Calculated properties

compound, symmetry, case, theory, remark, result
hafnium titanium oxide Hf2TiO5, Cmc21, external pressure of 8 GPa, r²SCAN+D3(BJ), "doubtful: the cells may differ in a second way, such as a distortion that only some of them made, so their differences needn't come from the stated change", magnetization M 0.25 μB per atom
Sc2Mn2CSi2, C2/m, spins ferromagnetic, r2SCAN, -, calculated Eg 0.00 eV
C20Cl14N4, P-1, external pressure of 3 GPa, r²SCAN+D3(BJ), -, calculated min. direct gap 1.325 eV
Co2NiPd, P21/m, -, vdW-DF-C09, -, density of electronic states g(E) within roughly 0.2 eV on either side of the Fermi level 1.132 states/eV per atom; spin polarization ratio near the Fermi energy -73.80 %; maximum local spin moment 1.721 μB
Re3PtS4Te4, R3m, -, MACE-MPA-0 (machine-learned potential), -, C44 13.25 GPa; isotropic Poisson ratio (VRH) 0.308; longitudinal sound velocity vl (polycrystalline) 2.902 km s⁻¹; polycrystalline transverse sound velocity 1.527 km s⁻¹; θD from elastic constants 178.3 K
cesium rubidium rhodium oxide CsRb2RhO4, I-4m2, -1% axial strain in the [001] direction, CHGNet 0.3.0 (machine-learned potential), -, strain-induced change in total energy 0.163 meV atom⁻¹; longitudinal stress in uniaxial tension (+) or compression (−) -0.214 GPa
magnesium manganese iron nitride MgMnFe2N, P4/mmm, -, RPA@PBEsol, doubtful: it includes the strain energy of another functional's geometry, E_form -0.05 eV/atom
silver chromium manganese selenide AgCr4MnSe8, F-43m, -1.6% isotropic strain within the (001) plane, PET-OMat-S (machine-learned potential), -, strain-induced change in total energy 2.687 meV atom⁻¹; average in-plane stress (σxx + σyy)/2 (tensile > 0) -1.288 GPa
indium gallium nitride InGaN2, P-3m1, at the lattice parameters of InAlN2, r2SCAN, -, mh* (harmonic average over directions) 0.616 m0
hafnium titanium molybdenum carbide HfTi3MoC5, R3m, -, OFR2, -, average volume per atom 10.6 Å3/atom
FeRh4AuGa2, P4/mmm, +3% biaxial strain in the (001) plane, LDA, -, magnetization M 0.54 μB per atom
Pb3Cd2S5, I4/mmm, -0.75% biaxial strain in the (100) plane, PET-OMat-S (machine-learned potential), -, strain-induced change in total energy 0.890 meV atom⁻¹; average in-plane stress (σxx + σyy)/2 (tensile > 0) -0.762 GPa
Ce2N2Cl5, Cmmm, external pressure of 4 GPa, r2SCAN, -, average volume per atom 24.1 Å3/atom
La4SbP2S, P2/m, -, r²SCAN+SOC, -, density of electronic states g(E) within roughly 0.2 eV on either side of the Fermi level 0.299 states/eV per atom
intermetallic CoAgInBi, Pmn21, -0.75% axial strain in the [100] direction, PET-OMat-S (machine-learned potential), -, average volume per atom 21.1 Å3/atom
intermetallic Co4Rh, I4/m, -, LDA, -, density of electronic states g(E) within roughly 0.2 eV on either side of the Fermi level 1.736 states/eV per atom; spin polarization ratio near the Fermi energy -5.02 %; maximum local spin moment 1.443 μB